Task: estimate the DFT-HSE06 result for O vacancy close to the Si(111)/SiO2 interface (at a depth of 3.3 Å in amorphous SiO2 from interface 1, 2-fold coordinated by Si) (remark: one site in one model).
Answer: net spin moment (charge state 0) 0.00 μB and shortest distance across the vacancy, Si-Si (charge state 0) 2.38 Å

Task: estimate the DFT-HSE06 result for extra Ga atom at an interstitial site near the amorphous Al2O3/amorphous InGaZn4O7 interface (1.0 Å from interface 1 on the a-InGaZn4O7 side, q = +3: 5 O neighbours, q = +1: 3 O + 1 Zn neighbours) (remark: one site in one model; the defect moves or rebonds away from this site).
Answer: net spin moment (charge state +1) 0.00 μB, length of the Ga atom's shortest bond, to O (charge state +1) 1.884 Å and intrinsic atomic orbital (IAO) charge of the Ga atom (charge state +1) 0.35 e